Simulation summary

In7GaP2As6 [Pmm2] by r²SCAN-L (remark: doubtful: it includes the strain energy of another functional's geometry) -> heat of formation -0.35 eV per atom
Mn4Pd3Ni [I4/mmm] by DFT-HSE06 (remark: doubtful: it includes the strain energy of another functional's geometry) -> heat of formation -0.53 eV per atom